Computed values

When stishovite (SiO2) in P42/mnm is calculated with BKS (force field), the energy relative to the P6322 phase is -133.9 meV per atom.